{"formula": "Si", "sg": "Fd-3m", "case": "interstitial Mn at the Frank partial of interstitial type, Burgers vector 1/3⟨111⟩, line along ⟨110⟩, fault plane (111), core structure: 5/7 ring, with every atom fourfold, one defect per 15.4 Å of line", "xc": "r2SCAN", "distance between manganese and its closest atom in the bulk, charge +1 [Å]": 2.42, "Lowdin charge of Mn, bulk defect in charge state +1 [e]": 0.80, "Hirshfeld μ(Mn), bulk site, charge state +1 [μ_B]": 3.27}
{"formula": "amorphous multicomponent oxide with In, Ga and Zn cations in a mole ratio of 1:4:1", "case": "O atom (neighbours Ga at 1.86 Å (which has 4 O), Ga at 1.97 Å (5 O), In at 2.06 Å (5 O)), pristine, quenched model 3, 1 eV broadening, energies calibrated against the measured ZnO peak", "xc": "r²SCAN with half a core hole", "remark": "not checked against measurements; a learned potential made the glass", "O K-edge XANES peak cross-section (only peak) [Mb]": 1.20}